DFT results

intermetallic Zr2Co3Al (space group P63/mmc, #194), (10-10) slab, 8.7 Å thick film by PBEsol => computed band gap 0.00 eV
SrLaScSnO6 (space group R3, #146) by r2SCAN => volume 13.4 Å³/atom
Pd8Al2Sb (palladium aluminum antimonide) (space group C2/m, #12) by PBEsol => density of states within about 0.4 eV of the Fermi level 0.427 states/eV per atom
ordered Si0.5Ge0.125Sn0.375 (space group Amm2, #38), neutral germanium vacancy, 32-atom supercell, elemental reference states by r2SCAN (remark: doubtful: it includes the strain energy of another functional's geometry) => defect formation energy 1.74 eV